{"compound": "an O vacancy with added NH near the interface of amorphous HfO2 on amorphous In2O3", "system": "1.3 Å into the amorphous In2O3 from interface 1", "method": "HISS", "remark": "one site in one model; a metastable level in HSE06; the same calculation in HSE06 missed its lab check", "thermodynamic charge-state transition energy (+1/0) measured from the valence band top of amorphous In2O3 [eV]": 1.87}